First-principles data

PBEsol ΔSCF on r2SCAN+rVV10 geometries run on amorphous HfO2 with 6.7 F atoms/nm², surface Hf atom (bonded to 6 O, and to Cl of the adsorbate; 3.5 Å below the adsorbate-free surface's top heavy atom) beside reacted Si2Cl6 (split into Cl5FSi2 (with F from the slab, on Hf) and Cl (on Hf)), 0.84 nm⁻² coverage (remark: its lab check passed, but had no case like this; one small patch, and a learned potential made the glass; the surface is metastable, as it has a lower form; other products may be lower; less sure for a transition metal in a compound) finished: Hf 4f7/2 CLS relative to the substrate component = 0.31 eV
r2SCAN ΔSCF on r2SCAN+rVV10 geometries run on bare (110)-oriented molybdenum surface, Hf atom (bonded to 4 O, and to Mo of the surface) of intact adsorbed Hf(OtBu)4, 0.65 nm⁻² coverage (remark: not checked against measurements; less sure for a transition metal in a compound) finished: core-level Hf 4f7/2 binding-energy shift (relative to Hf bonded to 4 O in gaseous Hf(OtBu)4, after adding the adsorbate-free surface's work function) = -1.30 eV, initial-state part of the Hf 4f7/2 shift (relative to Hf bonded to 4 O in gaseous Hf(OtBu)4, after adding the adsorbate-free surface's work function) = 1.57 eV, final-state (screening) part of the Hf 4f7/2 shift (relative to Hf bonded to 4 O in gaseous Hf(OtBu)4, after adding the adsorbate-free surface's work function) = -2.87 eV